We ran DFT-LDA on ordered HfS1.25Te0.75 [Pm] (+0.8% uniaxial strain along [100]) and found that its mean density of states in a window of roughly ±0.4 eV centred on EF is 0.164 states/eV per atom.